| formula | system | functional | remark | result |
|---|---|---|---|---|
| OH adsorbed on α-cristobalite SiO2(101) with 2.4 OSiMe3 and 2.4 OH per nm² | coverage 0.61 per nm², intact | r2SCAN+rVV10 | one of several forms of this termination; at best metastable, as a reacted form is lower in r2SCAN+rVV10 | surface distortion energy 0.09 eV; adsorbate contribution to the deformation energy 0.00 eV; interaction energy (E_int) of the distorted fragments, adsorbate and surface -0.77 eV; nonlocal correlation contribution to the adsorption energy (dispersion) -0.13 eV; ΔZPE of adsorption 0.09 eV; harmonic wavenumber of the highest-frequency adsorbate mode 3498 cm^-1 |
| pyridine adsorbed on amorphous Al2O3 with 7.2 F per nm² | coverage 0.90 per nm², intact | r2SCAN+rVV10 | one small patch, and a learned potential made the glass; the surface is metastable, as it has a lower form | surface distortion energy 0.59 eV; adsorbate contribution to the deformation energy 0.04 eV; interaction energy (E_int) of the distorted fragments, adsorbate and surface -2.70 eV; nonlocal correlation contribution to the adsorption energy (dispersion) -0.25 eV |
| MgCp2 adsorbed on bare monoclinic HfO2(-111) | coverage 0.76 per nm², intact | r2SCAN+rVV10 | partly dissociated, with a bond stretched by over 18% | surface distortion energy 1.45 eV; adsorbate contribution to the deformation energy 3.08 eV; interaction energy (E_int) of the distorted fragments, adsorbate and surface -6.74 eV; nonlocal correlation contribution to the adsorption energy (dispersion) -0.80 eV |